* Al3FeCo2Ni2 (I4mm): DFT-PBE (remark: doubtful: it includes the strain energy of another functional's geometry) mixing energy relative to Fe₂CoNi and Al₂CoNi in the P4/mmm structure -13.59 meV per atom